Within r²SCAN ΔSCF on r²SCAN+rVV10 geometries, a Ru atom (bonded to 8 C, and to 3 Ru of the surface) of intact adsorbed RuCp2 on bare Ru(0001) (coverage 0.99 per nm²) (remark: its lab check passed, but had no case like this; partly dissociated, with a bond stretched by over 18%; at best metastable, as a reacted form is lower; less sure for a transition metal in a compound) is found to have a binding energy of the Ru 3d5/2 photoemission line (zero at the Fermi level, calibrated using one measured line) of 279.95 eV, a Ru 3d5/2 CLS relative to the substrate component of -0.04 eV, a ΔBE_initial(Ru 3d5/2) vs. substrate peak of -0.28 eV and a relaxation contribution to the Ru 3d5/2 chemical shift with respect to the substrate peak of 0.24 eV.